Computed values

## fluorinated silicate glass (SiOF) containing 7 at.% F (Si36F8O68 cell), one triplet O2 molecule, at one cell's bottleneck, in a ring of 8 Si and 8 O atoms, centred 2.46 Å from the nearest atom of the undisturbed glass, closest contact O to O 2.63 Å
r2SCAN on r2SCAN+rVV10 geometries results
remark: not checked against measurements; the glass is a bond-switching model; the search can miss sites where the gas takes an electron or reacts; the top is approximate, as no saddle converged
barrier to permeation (highest point of the easiest path through the glass, relative to the free gas): 0.33 eV
barrier to diffusion (highest point of the easiest path through the glass, relative to the lowest site): 0.43 eV

## amorphous organosilicate dielectric (SiCOH) with a CH2 bridge fraction of 0.25 (model composition Si32C16O48H32), one NO molecule, at one cell's bottleneck, in a ring of 8 Si, 2 C and 6 O atoms, centred 1.35 Å from the nearest atom of the undisturbed glass, closest contact O to H 2.33 Å
r2SCAN on r2SCAN+rVV10 geometries results
remark: not checked against measurements; the glass is a bond-switching model; the search can miss sites where the gas takes an electron or reacts
barrier to permeation (highest point of the easiest path through the glass, relative to the free gas): 0.56 eV

## amorphous carbon-doped silicon oxide (SiCOH) with a methyl/Si molar ratio of one third (represented by Si30C10O55H30), one CH4 molecule, at one cell's bottleneck, centred 1.69 Å from the nearest atom of the undisturbed glass, closest contact H to H 1.99 Å
r2SCAN+rVV10 results
remark: not checked against measurements; the glass is a bond-switching model; a lower path may be missing
barrier to permeation (highest point of the easiest path through the glass, relative to the free gas): 0.51 eV
barrier to diffusion (highest point of the easiest path through the glass, relative to the lowest site): 0.83 eV
zero-point correction to the barrier to permeation: 0.09 eV

## amorphous HfO2, one N2 molecule, at one cell's bottleneck, in a ring of 4 Hf and 4 O atoms, centred 1.88 Å from the nearest atom of the undisturbed glass, closest contact N to O 2.24 Å
PBE0-D3(BJ) on r2SCAN+rVV10 geometries results
remark: not checked against measurements; a learned potential made the glass; bonds of the glass change; for the intact gas, which may also react with the glass; a lower path may be missing
barrier to permeation (highest point of the easiest path through the glass, relative to the free gas): 4.25 eV
barrier to diffusion (highest point of the easiest path through the glass, relative to the lowest site): 2.74 eV

## low-density amorphous SiO2, one HF molecule, at one cell's bottleneck, in a ring of 11 Si and 11 O atoms, centred 2.4 Å from the nearest atom of the undisturbed glass, closest contact H to O 1.67 Å
r2SCAN on r2SCAN+rVV10 geometries results
remark: not checked against measurements; the glass is a bond-switching model; one of the path's saddles is unconfirmed, so the barrier may be too low
barrier to permeation (highest point of the easiest path through the glass, relative to the free gas): -0.03 eV
barrier to diffusion (highest point of the easiest path through the glass, relative to the lowest site): 0.33 eV

## amorphous silicon oxycarbide with 9% C and no H (modelled as Si42C10O64), one Kr atom, at one cell's bottleneck, in a ring of 10 Si, 1 C and 9 O atoms, centred 2.31 Å from the nearest atom of the undisturbed glass, closest contact Kr to O 2.62 Å
r2SCAN on r2SCAN+rVV10 geometries results
remark: not checked against measurements; the glass is a bond-switching model
barrier to permeation (highest point of the easiest path through the glass, relative to the free gas): 1.63 eV
barrier to diffusion (highest point of the easiest path through the glass, relative to the lowest site): 1.73 eV

## OH-containing amorphous SiO2 (OH/Si molar ratio 1/6, cell composition Si36O75H6), one CO2 molecule
r2SCAN on r2SCAN+rVV10 geometries results
remark: not checked against measurements; the glass is a bond-switching model; in some cells a lower path may be missing
barrier to permeation (highest point of the easiest path through the glass, relative to the free gas, median over 5 cells): 0.82 eV
barrier to diffusion (highest point of the easiest path through the glass, relative to the lowest site, median over 5 cells): 0.98 eV

## Si4O5N2 with an amorphous structure, one Ne atom
r2SCAN+rVV10 results
remark: not checked against measurements; a learned potential made the glass; in some cells the top is approximate, as no saddle converged, or the barrier is only a lower bound for its path
barrier to permeation (highest point of the easiest path through the glass, relative to the free gas, median over 5 cells): 0.65 eV
barrier to permeation with zero-point energy (highest point of the easiest path through the glass, relative to the free gas, median over 5 cells): 0.68 eV
barrier to diffusion (highest point of the easiest path through the glass, relative to the lowest site, median over 5 cells): 0.81 eV
barrier to diffusion with zero-point energy (highest point of the easiest path through the glass, relative to the lowest site, median over 5 cells): 0.84 eV

## a-C:H with 36 at.% H (modeled as C96H54), one CO molecule, at one cell's bottleneck, in a ring of 23 C atoms, centred 1.57 Å from the nearest atom of the undisturbed glass, closest contact O to H 2.06 Å
r2SCAN on r2SCAN+rVV10 geometries results
remark: not checked against measurements; the glass is a bond-switching model; for the intact gas, which may also react with the glass
barrier to permeation (highest point of the easiest path through the glass, relative to the free gas): 1.94 eV
barrier to diffusion (highest point of the easiest path through the glass, relative to the lowest site): 1.47 eV

## hydrogenated amorphous silicon carbide (SiC:H) with 42% H (modelled as Si40C44H60), one CO2 molecule, at one cell's bottleneck, centred 1.73 Å from the nearest atom of the undisturbed glass, closest contact O to H 2.02 Å
r2SCAN on r2SCAN+rVV10 geometries results
remark: not checked against measurements; the glass is a bond-switching model; for the intact gas, which may also react with the glass
barrier to permeation (highest point of the easiest path through the glass, relative to the free gas): 1.44 eV
barrier to diffusion (highest point of the easiest path through the glass, relative to the lowest site): 1.31 eV

## a-BN with sp² hybridization, one Ar atom, at one cell's bottleneck, centred 2.09 Å from the nearest atom of the undisturbed glass, closest contact Ar to B 2.32 Å
r2SCAN+rVV10 results
remark: not checked against measurements; the glass is a bond-switching model; bonds of the glass change; counted from a lower form of the glass; one of the path's saddles is unconfirmed, so the barrier may be too low
barrier to permeation (highest point of the easiest path through the glass, relative to the free gas): 4.34 eV
barrier to diffusion (highest point of the easiest path through the glass, relative to the lowest site): 4.62 eV
zero-point correction to the barrier to permeation: 0.04 eV

## methyl-terminated OSG (SiCOH) with Me/Si ≈ 0.67 (Si27C18O45H54 cell), one NO molecule, at one cell's bottleneck, centred 1.74 Å from the nearest atom of the undisturbed glass, closest contact O to H 2.51 Å
r2SCAN+rVV10 results
remark: not checked against measurements; the glass is a bond-switching model; the search can miss sites where the gas takes an electron or reacts; what the saddle joins is unconfirmed; the top is approximate, as no saddle converged
barrier to permeation (highest point of the easiest path through the glass, relative to the free gas): -0.10 eV
zero-point correction to the barrier to permeation: 0.02 eV

## amorphous SiOCN with 11% H (modelled as Si40O40N18C10H14), one HF molecule, at one cell's bottleneck, in a ring of 7 Si, 2 N and 5 O atoms, centred 1.57 Å from the nearest atom of the undisturbed glass, closest contact H to O 1.43 Å
PBE0-D3(BJ) on r2SCAN+rVV10 geometries results
remark: not checked against measurements; the glass is a bond-switching model; for the intact gas, which may also react with the glass
barrier to permeation (highest point of the easiest path through the glass, relative to the free gas): 0.93 eV
barrier to diffusion (highest point of the easiest path through the glass, relative to the lowest site): 1.50 eV

## hydrogenated amorphous silicon, with 10% H (modelled as H12Si108), one HF molecule, at one cell's bottleneck, in a ring of 10 Si atoms, centred 2.08 Å from the nearest atom of the undisturbed glass, closest contact H to Si 2.29 Å
rev-vdW-DF2 on r2SCAN+rVV10 geometries results
remark: not checked against measurements; a learned potential made the glass; for the intact gas, which may also react with the glass
barrier to permeation (highest point of the easiest path through the glass, relative to the free gas): 3.17 eV
barrier to diffusion (highest point of the easiest path through the glass, relative to the lowest site): 3.49 eV

## SiN:H (amorphous, H content 20 at.%, model Si44N62H26), one Xe atom, at one cell's bottleneck, in a ring of 8 Si and 8 N atoms, centred 1.27 Å from the nearest atom of the undisturbed glass, closest contact Xe to H 2.46 Å
r2SCAN on r2SCAN+rVV10 geometries results
remark: not checked against measurements; the glass is a bond-switching model
barrier to permeation (highest point of the easiest path through the glass, relative to the free gas): 5.75 eV
barrier to diffusion (highest point of the easiest path through the glass, relative to the lowest site): 4.33 eV

## amorphous Si46N32C26H28 (SiCN:H, [H] = 21 at.%), one He atom, at one cell's bottleneck, in a ring of 8 Si, 4 C and 4 N atoms, centred 1.65 Å from the nearest atom of the undisturbed glass, closest contact He to H 1.86 Å
PBE0-D3(BJ) on r2SCAN+rVV10 geometries results
remark: not checked against measurements; the glass is a bond-switching model
barrier to permeation (highest point of the easiest path through the glass, relative to the free gas): 0.42 eV
barrier to diffusion (highest point of the easiest path through the glass, relative to the lowest site): 0.47 eV

## borosilicate glass with four B to 15 Si (modelled as Si30B8O72), one H2 molecule
r2SCAN+rVV10 results
remark: not checked against measurements; the glass is a bond-switching model; in some cells one of the path's saddles is unconfirmed, so the barrier may be too low
barrier to permeation (highest point of the easiest path through the glass, relative to the free gas, median over 5 cells): 0.33 eV
barrier to permeation with zero-point energy (highest point of the easiest path through the glass, relative to the free gas, median over 5 cells): 0.44 eV
barrier to diffusion (highest point of the easiest path through the glass, relative to the lowest site, median over 5 cells): 0.46 eV
barrier to diffusion with zero-point energy (highest point of the easiest path through the glass, relative to the lowest site, median over 5 cells): 0.52 eV